crystal  space group  system  method  result
Au4GeK4Sn  C2, no. 5  -  DFT-r2SCAN  density of states N(E) averaged over approximately EF ± 0.2 eV 0.227 states/eV per atom
Ca6Cd2N  Fm-3m, no. 225  -0.5% isotropic strain within the (111) plane  DFT-r2SCAN  density of states N(E) averaged over approximately EF ± 0.2 eV 0.721 states/eV per atom; strain energy Es 0.331 meV per atom; mean biaxial stress (tension positive) -0.373 GPa
Mn2S3  R-3c, no. 167  -  DFT-PBEsol  density of states N(E) averaged over approximately EF ± 0.2 eV 0.555 states/eV per atom; maximum site-projected spin moment 2.071 μ_B
InLaNi2  R-3m, no. 166  -  DFT-PBEsol  density of states N(E) averaged over approximately EF ± 0.2 eV 0.737 states/eV per atom; ⟨vF⟩ 3.955 10⁵ m/s; relative energy E_rel (reference: Pmma structure) 66.10 meV per atom